[binary-encounter-Bethe (BEB) theory on Hartree-Fock orbitals with an ωB97M-V threshold] gaseous SiMe3(NHSiMe3), name: hexamethyldisilazane (HMDS) (remark: not checked against measurements): electron-impact ionization rate constant (Maxwellian EEDF, Te = 2 eV) = 4.9e-16 m³/s, electron-impact ionization rate constant (Maxwellian EEDF, Te = 3 eV) = 4.3e-15 m³/s, electron-impact ionization rate constant (Maxwellian EEDF, Te = 5 eV) = 3e-14 m³/s, electron-impact ionization rate constant (Maxwellian EEDF, Te = 10 eV) = 1.7e-13 m³/s
[binary-encounter-Bethe (BEB) theory on Hartree-Fock orbitals with an ωB97M-V threshold] gaseous Zr(NEt2), name: (diethylamido)zirconium (remark: not checked against measurements; Hartree-Fock's electronic state may differ from DFT's; a ground state's spin is unsure): electron-impact ionization rate constant (Maxwellian EEDF, Te = 2 eV) = 3.7e-15 m³/s, electron-impact ionization rate constant (Maxwellian EEDF, Te = 3 eV) = 1.4e-14 m³/s, electron-impact ionization rate constant (Maxwellian EEDF, Te = 5 eV) = 5.1e-14 m³/s, electron-impact ionization rate constant (Maxwellian EEDF, Te = 10 eV) = 1.8e-13 m³/s
[binary-encounter-Bethe (BEB) theory on Hartree-Fock orbitals with an ωB97M-V threshold] gaseous GaCl2(PH3), name: dichloro(phosphine)gallium (remark: not checked against measurements): electron-impact ionization rate constant (Maxwellian EEDF, Te = 2 eV) = 4.8e-16 m³/s, electron-impact ionization rate constant (Maxwellian EEDF, Te = 3 eV) = 3.5e-15 m³/s, electron-impact ionization rate constant (Maxwellian EEDF, Te = 5 eV) = 2.1e-14 m³/s, electron-impact ionization rate constant (Maxwellian EEDF, Te = 10 eV) = 1e-13 m³/s
[binary-encounter-Bethe (BEB) theory on Hartree-Fock orbitals with an ωB97M-V threshold] gaseous InMe(AsH3), name: (arsine)(methyl)indium (remark: not checked against measurements): electron-impact ionization rate constant (Maxwellian EEDF, Te = 2 eV) = 1.2e-15 m³/s, electron-impact ionization rate constant (Maxwellian EEDF, Te = 3 eV) = 6.1e-15 m³/s, electron-impact ionization rate constant (Maxwellian EEDF, Te = 5 eV) = 2.8e-14 m³/s, electron-impact ionization rate constant (Maxwellian EEDF, Te = 10 eV) = 1.1e-13 m³/s